First-principles data

r2SCAN molecular dynamics run on initially bare Si(100), with buckled dimers (p(2×2)), after adding 8.5 F per nm², one impact of a neutral 25 eV Ar atom, incident along the normal, on a line that passes 0.78 Å from F 1.4 Å above the top and 0.24 Å from Si 0.1 Å below the top, slab at 0 K, depths below the host's highest atom, negative above it (remark: one trajectory, not a mean) finished: depth of the projectile (at 68.4 fs) = -0.90 Å, depth of the projectile (at 109.2 fs) = -1.07 Å, depth of the projectile (at 151.1 fs) = -1.46 Å, depth of the projectile (at 235.1 fs) = -2.40 Å, depth of the projectile (at 277.1 fs) = -2.90 Å